Within PBEsol+D3(BJ), Bi₄S₄ICl₃ (space group Pm) (remark: doubtful: it includes the strain energy of another functional's geometry) is found to have a mixing energy relative to BiSCl and BiSI in the Pnma structure of 9.138 meV atom⁻¹.